* WPd$_7$ [I4/mmm, no. 139]: DFT (PBEsol) density of states within about 0.4 eV of the Fermi energy 0.838 states/eV per atom, arithmetic mean of the Voigt and Reuss shear moduli 87.47 GPa, Young's modulus E in the Hill approximation 232.0 GPa, elastic constant C$_{11}$ 309.2 GPa, elastic constant C$_{12}$ 177.3 GPa, elastic constant C$_{13}$ 183.9 GPa
* Ag3Br2Cl2 [P-1], (100) surface, 7.8 Å film: DFT (PBEsol) calculated energy band gap 0.29 eV
* HfSeTe [Cm], sheet, 1 layer: HSE06+D3(BJ) (remark: doubtful: this k-mesh is coarse for a metal) electron affinity (EA) 4.64 eV
* CdZnS$_2$(110) surface [Pmc2$_1$, no. 26], 6.8 Å film: hybrid DFT (HSE06) IP 6.59 eV